First-principles data

We ran DFT (r2SCAN) on a neutral Si vacancy (next to 6 Hf and 2 Si) in C49 HfSi2 (space group Cmcm) (30-atom cell, Hf-rich) and found that its E_f is -0.21 eV. We ran rev-vdW-DF2 on a neutral Mo antisite on the W site in orthorhombic WMo2Si6 (space group C222, No. 21) (36-atom supercell, elemental reference states) (remark: doubtful: it includes the strain energy of another functional's geometry) and found that its E_f is -0.59 eV. When a neutral Mo interstitial in W3MoS2Se6 (space group Cm) (24-atom cell, from the pure elements) is calculated with MACE-MPA-0 (machine-learned potential) (remark: doubtful: it includes the strain energy of another functional's geometry), the E_f is 2.73 eV. We ran DFT (PBE) on a neutral Ga antisite on the Sb site in zinc-blende GaSb (space group F-43m, No. 216) (antimony-rich, 32 atoms/cell) (remark: doubtful) and found that its E_f is 1.05 eV. When a neutral missing N atom in hexagonal MoN (space group P6_3/mmc, No. 194) (nitrogen-rich, 32 atoms/cell) is calculated with DFT (PBE), the E_f is 1.24 eV. We ran rev-vdW-DF2 on a neutral missing S atom (site 3 of 7) in triclinic ordered SnS1.75Se0.25 (space group P1, No. 1) (24-atom supercell, elemental reference states) and found that its E_f is 1.63 eV. We ran DFT (r2SCAN) on neutral interstitial Se in monoclinic K2Se3 (space group Cc, No. 9) (potassium-rich, 30 atoms/cell) and found that its E_f is 2.33 eV. When a neutral As-on-N antisite in Al3N2As (space group Imm2) (30-atom cell, from the pure elements) is calculated with PBE+D3(BJ) (remark: doubtful: it includes the strain energy of another functional's geometry), the E_f is 2.98 eV.